Simulation summary

Formula, Space group, Case, Functional, Remark, Result
CdI2-type hafnium disulphide, -, "Pt_i, with the pure elements as reservoirs", r²SCAN+rVV10 with HSE06 band edges, a lower state may be missing; not checked against measurements, formation energy with the Fermi level at midgap 0.82 eV; favoured charge state with the Fermi energy at the middle of the band gap 0.00 e
an N vacancy near the interface of SiO2 on the polar faces of GaN, -, "5.9 Å into the GaN from interface 2, the N face, (000-1), of GaN against SiO2, at a site bonded to 4 Ga", r²SCAN, one site in one model; one charge is only metastable; not converged with the cell's size; the same calculation in HSE06 missed its lab check, "ε(+3/+2) − E_VBM, GaN -0.02 eV; ε(+3/+1) − E_VBM, GaN -0.04 eV"
aluminum, Fm-3m, "random substitution of aluminum by tin, 12.0 per 100 lattice sites, atoms at rest, averaged over directions", LDA + Kubo-Greenwood on PBEsol geometries, -, residual electrical resistivity 3.5 micro-ohm cm; residual resistivity per unit defect concentration 0.29 μΩ cm per % of sites
"bare tetragonal SrTiO3(001), TiO2-ended", -, "ordered monolayer of the thiol C12H26S (R-SH → RS* + H*, R = dodecyl, H* on a surface anion), 4.95 molecules per nm², 3 per cell", rev-vdW-DF2, "this kind of calculation missed its lab check; protons moved, so the layer isn't quite the equation's product", "adlayer thickness from the outermost atom of the uncoated surface to that of the adsorbates, disregarding hydrogen 15.5 Å"
α-cristobalite SiO2(101) surface with 4.9 single silanol groups per nm², -, "band of the symmetric C-H stretch of CH3 bonded to O (3 modes per cell) at the reacting site before the step O-Hf(OMe)3* + H2S → O-Hf(OMe)2(SH)* + MeOH (earlier: Hf(OMe)4 monomer binds at O-H and loses OMe as MeOH), 1.6 nm² cell", rev-vdW-DF2, -, ⟨d⟩ of the stretching bonds 1.104 Å
TS1 for Si–O bond cleavage in Si(OSiH3)(OH)2-OH (SiO2 cluster model) by aqueous H2F3⁻, -, "3 further explicit waters, etchant at 1 mol/L, associative path; at this point: Si-F forms and H transfer", B3LYP-D4/C-PCM, -, Si–O distance to the leaving group 1.656 Å; imaginary frequency (absolute value) 152 cm-1; internuclear distance of the nascent Si–F bond 2.193 Å; angle between the forming bond and the leaving-group bond 80 deg
β-Ga2O3, C2/m, "Zn on Ga's site next to a vacancy of O, charge -1, on the O site with 3 Ga at 1.84 to 1.94 Å and the Ga site with 6 O at 1.94 to 2.07 Å", r²SCAN, "such values missed their lab check, which had only other elements", Ga 2p binding-energy shift from the defect-free crystal in the initial-state approximation (average of 2 atoms 2.3 Å from the defect center) -0.22 eV
acid dissociation equilibrium [Au(C3H4N2)(H2O)3]³⁺ ⇌ [Au(C3H4N2)(OH)(H2O)2]²⁺ + H⁺ in water, -, "ligand, in any protonation state: pyrazole", ωB97M-V/SMD//B3LYP-D4 with no outer waters and a literature proton hydration energy, this method missed its lab check; the method's mean absolute error on like measurements is 4.1 log units, pKa value at 25 °C -17.8; standard Gibbs free energy of reaction at 25 °C -101.7 kJ mol⁻¹
amorphous In-Ga oxide (In:Ga = 3:1), -, "O atom (bonded to 3 In at 2.01 to 2.14 Å) (the lower in coupling of 2 such), defect-free, quenched sample 7", r²SCAN with semicore states, such values missed their lab check; a learned potential made the glass, NQCC C_Q for ¹⁷O 4.16 MHz
the reaction Mo((CH3)3CN)2(N(CH3)2)2(g) + NH3(g) → MoN(s) + 2 CH3C(CH2)CH3(g) + 4 HCN(g) + 13/2 H2(g), -, -, RPBE//rev-vdW-DF2, "this method missed its lab check, putting depositions too far uphill", ΔE_rxn (electronic) 7.53 eV; reaction free energy at 200 °C with each gas at 1 bar -1.21 eV; reaction free energy at 300 °C with each gas at 1 bar -2.67 eV; reaction free energy at 400 °C with each gas at 1 bar -4.13 eV
Cl transfer to the surface (SiCl4* → SiCl3* + Cl*) on the Si-terminated Mo3Si(110) slab with a preadsorbed N layer of 11.8 atoms nm⁻², -, 1.35 nm² cell, RPBE//rev-vdW-DF2, the layer has a lower arrangement that the search missed; the surface itself rearranges; counts from the reactant's rearranged layer; may include a further rebuilding of the surface, transition-state energy referenced to the vapor-phase reactant 0.97 eV
bare NiAl(110), -, "ordered monolayer of the carboxylic acid C12H22O2 (R-COOH → RCOO* + ½ H2, R = undec-10-enyl)", optB88-vdW on rev-vdW-DF2 geometries, "not checked against measurements; a small difference, which magnifies errors", reaction energy per additional molecule as coverage goes from 3.46 to 4.33 nm⁻² (negative if favourable) -3.3 eV
Mo3Al, Pm-3n, "freestanding NW (wire axis ∥ [110], D = 0.64 nm), 15 atoms per repeat, as Al4Mo11, 300 K, current along the wire", RPBE on rescaled r²SCAN geometries, not checked against measurements, "ballistic Landauer conductance 2.29 G₀; specific ballistic conductance Gb/A 0.537 ×10¹⁵ S/m²; ballistic conductance per unit area relative to bulk 1.10; conductivity ratio σ/σ_bulk assuming equal, constant relaxation times 0.543"
Y in place of Hf at the 180° domain wall on (010) in polar orthorhombic (Pca21) HfO2, -, "with the tetragonal pattern reversed and the polar layers in register, which is locally Pbca, at -2% biaxial strain across the polar axis, charge -1, defect at (0, 0, 0) of the non-polar parent's cell, one defect per 52 Å² of wall, wall moving with oxygen crossing the cation plane", r²SCAN on r²SCAN+rVV10 geometries, "not checked against measurements; uncorrected for its images' field, which can attract the wall", "activation energy for the domain wall to step through the defect (easier direction) 0.866 eV; ΔE‡ of the domain-wall step through the defect, harder direction 0.926 eV; Ea for domain-wall motion past the defect (overall, easy direction) 0.890 eV; overall DW propagation barrier across the defect site (harder direction) 0.926 eV"
amorphous Ga-Zn oxide (Ga:Zn = 5:1), -, "O atom (bonded to 3 Ga at 1.86 to 1.98 Å), defect-free, quenched sample 3", LAK on r²SCAN geometries, "such values missed their lab check; a learned potential made the glass; the sign means little, as η is near 1", NQCC C_Q for ¹⁷O -4.85 MHz
amorphous InGaZnO4 with a low mass density of 4.75 g cm⁻³, -, "O atom (neighbours Ga at 1.77 Å (which has 4 O), Zn at 1.94 Å (4 O), Zn at 1.96 Å (3 O)), defect-free, quenched sample 7, 1 eV broadening, energy scale calibrated to ZnO's measured peak", r²SCAN with half a core hole, such values missed their lab check; a learned potential made the glass, O K-edge absorption onset at a cross section of 0.25 Mb 532.13 eV; intensity-weighted mean energy of the O K-edge absorption (528–548 eV) 538.94 eV; oxygen K-edge absorption peak energy (1st of 3 peaks) 534.3 eV; O K-edge absorption peak energy (2nd of 3 peaks) 537.1 eV; O K-edge XAS peak energy E_peak (3rd of 3) 538.8 eV
aqueous In–P oxidation reaction between H2O2 and the In(OH)2(H2O)–PH2 molecular cluster model of InP, -, "1 further explicit water, etchant at 1 mol/L, multistep oxidation", ωB97M-V/SMD//B3LYP-D4, "this method missed its lab check; the change with temperature is unreliable; probably too high, as this functional overestimates saddles with a long O-O bond; the metal has fewer neighbors than in many solids, so may react far more easily than its film; the metal may hold too few waters; ωB97M-V's barriers on metals are below measured ones", "ΔG‡(80 °C, largest rise from reactants or any earlier minimum) 129.5 kJ mol⁻¹; log10 of the per-bond transition state theory rate in s⁻¹ at 80 °C in 1 M etchant -6.3"
hfac* + O* → CF3C(O)CC(CF3)O* + OH* over the (100) facet of Rh, -, hfac: hexafluoroacetylacetonate, harmonic transition-state theory on rev-vdW-DF2, "this method missed its lab check on barriers; the barrier may be too low, as DFT didn't follow the whole path", log10 of the forward rate constant in site⁻¹ s⁻¹ at 200 °C and unit coverages 1.5; log10 of the forward rate constant in site⁻¹ s⁻¹ at 300 °C and unit coverages 3.4; log10 of the forward rate constant in site⁻¹ s⁻¹ at 400 °C and unit coverages 4.8; log10 of the backward rate constant in site⁻¹ s⁻¹ at 300 °C and unit coverages 0.7
amorphous In-Zn oxide (In:Zn = 1:2), -, "O atom (bonded to 2 In and 1 Zn at 1.88 to 2.05 Å), defect-free, quenched sample 4", r²SCAN with semicore states, such values missed their lab check; a learned potential made the glass, NQCC C_Q for ¹⁷O 4.34 MHz
monoclinic hafnia, P21/c, "In_Hf-Ta_Hf associate, charge -1, spin 1/2, about C1 symmetry, nucleus: Ta with 7 O at 2.01 to 2.23 Å, part of the defect and with the most spin", PBEsol on HSE06 geometries, "transition-metal guests' couplings missed their lab check; much of the isotropic part may be the PAW potential's error; the PAW potential made test molecules' isotropic parts too large; the orbital term is left out, and may be large; the isotropic part lacks core polarization", Fermi contact term of the ¹⁸¹Ta hyperfine coupling -252 MHz
Ruddlesden-Popper Sr5Ti4O13 with Ti-site Hf substitution (x = 1/2 per formula unit), -, "stress-free, space group P1, the ideal Ruddlesden-Popper cell's axes a ≤ b, single domain at 0 K and fixed strain", GGA-PBEsol, "the same calculation in r2SCAN+rVV10 missed its lab check; a very soft mode makes the permittivity uncertain along one axis; functionals disagree on whether it's polar; the cell is polar, so this may be a frozen ferroelectric's response", static relative permittivity εr (lowest principal value) 57.8; second-largest eigenvalue of the total (electronic + ionic) dielectric tensor 282; static relative permittivity εr (maximum principal value) 390
2H-aluminum nitride, -, "Ca_Al-Ga_Al associate, charge 0, spin 1/2, about C1 symmetry, nucleus: Al with 4 N at 1.86 to 1.93 Å, 1.93 Å from the atom with the most spin", HSE, -, quadrupole coupling constant CQ(²⁷Al) 9.03 MHz; asymmetry parameter of the electric-field-gradient (EFG) tensor 0.22; Voronoi spin population of the atom -0.001 electrons; site-projected net spin of s character (PAW sphere) -0.003 electrons; net p-electron spin within the atom's projector augmented-wave sphere -0.005 electrons; integrated d spin density inside the atomic PAW sphere 0.003 electrons
amorphous In-Ga-Zn oxide (In:Ga:Zn = 3:1:2), -, "O atom (bonded to 4 In; 3.16 Å from the defect) at an O vacancy holding two H (charge 0; as two H on metals; the missing O was bonded to 2 In, 1 Ga and 1 Zn; nearest metals In at 2.0 Å, In at 2.2 Å, Ga at 2.3 Å, Zn at 2.8 Å and Ga at 3.3 Å)", LAK on r²SCAN geometries, such values missed their lab check; a learned potential made the glass; includes a lasting rearrangement of the glass, NQCC C_Q for ¹⁷O 1.04 MHz
adsorbate-free monoclinic WO3(001) surface, -, "ordered monolayer of the carboxylic acid C12H25NO2 (R-COOH → RCOO* + H*, R = 11-aminoundecyl, H* on a surface anion)", r²SCAN+rVV10 on rev-vdW-DF2 geometries, "this kind of calculation missed its lab check; at one density or more, protons moved, so the layer isn't quite the equation's product", preferred areal density based on per-molecule energy (1.84 versus 3.69) 3.69 molecules/nm²
amorphous-phase GeO2, -, "reaction Ge-O + HBr → Ge-Br + H-O of one molecule with one Ge-O bond, at one 1.75 Å bond picked for a low transition state, with the attacked Ge bonded to 4 O, and the leaving O to 2 Ge at an angle of 127° to the bond, at the transition state", r²SCAN+rVV10, a learned potential made the glass; the highest of 2 saddles, partial-Hessian imaginary frequency (remaining host atoms fixed) 67 cm-1; interatomic distance from the attacked Ge center to the leaving-group O 1.83 Å; separation between the Ge under attack and the incoming molecule's Br 3.00 Å; interatomic distance between the reacting molecule's Br and the migrating H 1.75 Å; distance between the leaving O and the transferred H 1.15 Å
diamond-cubic germanium, Fd-3m, "Mn_i, at the measured lattice, charge +1, spin 2, about C3v symmetry, nucleus: Ge with 4 Ge at 2.45 to 2.51 Å and 1 Mn at 2.86 Å, 2.86 Å from the atom with the most spin, mean of 3 alike", r²SCAN on HSE06 geometries, -, Voronoi spin population of the atom 0.021 electrons
magnesium aluminum oxide spinel, Fd-3m, Sb_Mg, r²SCAN with HSE06 band edges, -, max. stable charge state q 3 e; lowest stable defect charge state -1 e
YAl, Cmcm, "randomly located aluminum vacancy defects (V_Al), 6.2 per 100 lattice sites, or 12% of the Al sites", GGA-PBEsol, "even the perfect host changes shape in PBEsol, so it may not keep this structure; many defects may have changed form on relaxing; a cell changed shape, which a film might not allow; not fully relaxed", typical spacing from one aluminum atom to the closest other aluminum atom 2.62 Å; typical shortest Al–Y distance for each Al atom 3.02 Å; typical spacing from one yttrium atom to the closest other yttrium atom 3.57 Å
V_O defect in amorphous In2O3, -, 180-atom sample no. 2, HSE06 (relaxed in HSE06), a learned potential made the glass; not checked against measurements; the RPA puts such levels lower in energy, "depth of the thermodynamic transition level ε(+2/0) below the CBM, using the most stable site for each charge -0.74 eV"
"loss of one F atom from adsorbed BF2 to the Ir(100) surface, leaving BF* and F*", -, -, rev-vdW-DF2, -, "length of the breaking F-B bond in the transition state 2.01 Å; rigid-slab imaginary frequency at the first-order saddle point, given as a positive number 277 cm-1; Bader charge on the adsorbate in the transition state (net) -0.24 e; ZPE correction to the forward barrier -0.05 eV"
interstitial O at the Σ5 (210)[001] symmetric tilt grain boundary in diamond-cubic Si, -, "charge 0, one solute atom per 0.99 nm²", r²SCAN + an RPA correction, not checked against measurements; the RPA isn't converged, impurity segregation energy at the preferred site with respect to an interstitial position in bulk Si (negative = exothermic) -0.83 eV
zinc-blende gallium(III) phosphide, F-43m, "Si_Ga-H_i associate, charge +1, spin 1/2, about C3v symmetry", HSE, this charge is never the stable one, integrated spin density summed over all Ga sites 0.10 electrons; integrated spin density summed over all H sites 0.15 electrons; integrated spin density summed over all P sites 0.54 electrons; integrated spin density summed over all Si sites 0.22 electrons